First-principles data

Compound, Case, Method, Remark, Result
clean InP(110) surface, "F atom (in F3S, which has no bond to the surface; bonded to S; F-S 1.58 Å; one of 2 alike) of reacted SF6 (split into F3S (with no bond to the surface), 2 × F (on In) and F (on P)), areal coverage of 0.68 per square nanometer", PBEsol ΔSCF on r2SCAN+rVV10 geometries, "its lab check passed, but had no case like this; other products may be lower; less sure, as electrons probably drifted into a level that the hole pulls down", "core-level F 1s binding energy (from the vacuum level of the adsorbate-free surface, calibrated to one measured line) 692.71 eV"
the reaction N2H4* → 2 NH2* on Mo(321) precovered with 1.8 acac per nm², "1.67 nm² cell, acac: acetylacetonate", harmonic transition-state theory on optB88-vdW//rev-vdW-DF2, the same calculation in rev-vdW-DF2 missed its lab check on clean surfaces' barriers; the layer has a lower arrangement that the search missed; any barrier to entering the layer is left out, "log10 of the reaction probability per collision from the gas (300 °C, if the layer doesn't block it) 0.0"